Ta substituting for Ti in ZrTiIr2Co2Zn2 in P-4m2 (1 in 4) was studied in r²SCAN, where its lattice parameter along the a axis equals 4.263 Å, its lattice parameter c equals 6.168 Å, its avg. dopant–NN distance (8 neighbors) equals 2.596 Å and its volumetric strain based on volume per atom equals 0.730 %.
Cu at the Cd position (CuCd) (site 1 of 3) in Cd3HgZnS5 in P1, triclinic (1 out of 9) was studied in r²SCAN, where its lattice parameter along the a axis equals 4.033 Å, its b lattice parameter equals 5.744 Å, its lattice parameter c equals 10.75 Å, its avg. dopant–NN distance (4 neighbors) equals 2.310 Å and its volumetric strain based on volume per atom equals -2.619 %.
Within r²SCAN, CaCuBN in P4/nmm, tetragonal is found to have a lattice parameter along the a axis of 3.519 Å and a lattice parameter c of 7.881 Å.
TaMo4 in I4/mmm, tetragonal was studied in r²SCAN, where its lattice parameter along the a axis equals 3.173 Å and its lattice parameter c equals 15.96 Å.
ScCu6O8 in Fm-3m, cubic was studied in r²SCAN, where its lattice parameter along the a axis equals 9.081 Å.
Within r²SCAN, Ni5Zn4In in P4/mmm, tetragonal is found to have a lattice parameter along the a axis of 2.889 Å and a lattice parameter c of 14.71 Å.
Within r²SCAN, TiWRh3Co3 in P-4m2, tetragonal is found to have a lattice parameter along the a axis of 3.680 Å and a lattice parameter c of 7.476 Å.
V2Au in C2/m was studied in r²SCAN, where its lattice parameter along the a axis equals 9.371 Å, its b lattice parameter equals 3.176 Å, its lattice parameter c equals 6.197 Å, its mass per unit volume equals 11.29 g/cm³, its average distance from each atom to its closest neighbor equals 2.557 Å and its conventional unit-cell parameter β equals 107.7 °.